Computed values

[r2SCAN+SOC] Cs2AgTlCl4F2 in I4/mmm: enthalpy of formation = -1.73 eV atom⁻¹
[HSE06] TiPt in Cmcm (remark: doubtful: it includes the strain energy of another functional's geometry): enthalpy of formation = -1.05 eV atom⁻¹
[r2SCAN] orthorhombic MgHf2O5 in No. 63: enthalpy of formation = -3.55 eV atom⁻¹
[HSE06] monoclinic Y2InSc3O6 in No. 12: enthalpy of formation = -2.59 eV atom⁻¹
[PBEsol] tetragonal Rb2NaIrCl6 in No. 87: enthalpy of formation = -1.42 eV atom⁻¹
[HSE06] β-MoO3 in P21/c: enthalpy of formation = -1.87 eV atom⁻¹; vs experiment: MoO3 (MoO3 type, Pnma): formation enthalpy = -745.6 kJ/mol (298 K)
[HSE06] trigonal Pb2HgZn3O6 in No. 156: enthalpy of formation = -0.96 eV atom⁻¹
[HSE06] monoclinic AlGa3N3P in No. 8: enthalpy of formation = -0.49 eV atom⁻¹
[MS0] orthorhombic Mg5SeS2Te2 in No. 44: enthalpy of formation = -1.28 eV atom⁻¹
[HSE06] Fr6S2IBr in P-6m2: enthalpy of formation = -1.20 eV atom⁻¹
[PBEsol] monoclinic Mg2CdHgSe4 in No. 6: enthalpy of formation = -0.71 eV atom⁻¹
[HSE06] trigonal BaHfV2O8 in No. 164: enthalpy of formation = -2.98 eV atom⁻¹